First-principles data

Crystal & Symmetry & Case & Theory & Remark & Formation energy in the +1 charge state with the Fermi level at the valence band maximum [eV] & Formation energy in the 0 charge state with the Fermi level at the valence band maximum [eV] \\
\hline
Ba2 F4 O3 W1 & Cc, #9 & Pm$_{Ba}$ defect, 4a position (0, 0.12, 0), optimal growth conditions for forming this defect & r²SCAN with HSE06 band edges & further charges may be stable & -3.46 & 0.83 \\